Computed values

r2SCAN+SOC run on Mg3Pt2AuGa3 (space group P-62m) finished: enthalpy of formation = -0.61 eV/atom